Computed values

Formula; Space group; Functional; Volume [Å³/atom]
trigonal V2Ga2PtTe7; P3m1; r2SCAN+D4; 27.8
hexagonal Re2WN; P-6m2; PBEsol; 12.4
GeSi7C8; P-3m1; r²SCAN; 10.6
trigonal PbSb4Te4; P-3m1; r²SCAN; 33.5